Calculated properties

Q: What does DD-PBE0 on HSE06 geometries give for a vacancy of Si next to a vacancy of Si in diamond cubic Si (Fd-3m) (charge -1, spin 1/2, about Cs symmetry, nucleus: Si with 4 Si at 2.36 to 2.40 Å, 4.32 Å from the atom with the most spin, mean of 2 alike) (remark: the ground state is unsure; may not be the lowest state of this charge; may be spin-contaminated; not the lowest state that a search found)?
A: The net spin on the atom (in its Voronoi cell) is 0.042 electrons.